DFT results

Crystal & Space group & Case & Theory & Remark & Result \\
\hline
Ag1 In1 Te2 & R3m & (11-20)-oriented surface, film thickness 6.6 Å & PW91 & - & electron affinity 4.53 eV \\
Bi1 Sb3 Se2 Te4 & Pm & 2D form, 2 ML & HSE06@PBE & doubtful & ionization potential 4.64 eV \\
Ge3 Mg8 Si1 & Pm-3m & - & DFT (PBE) & - & computed gap between filled and empty levels 0.104 eV \\
Sb2 Ti1 & I4/mcm & (101)-oriented surface, film thickness 11.0 Å & DFT (PBE) & - & mean distance to the nearest neighbour 2.822 Å; distance between the film's outermost nuclei 9.584 Å; shortest distance between two atoms 2.765 Å \\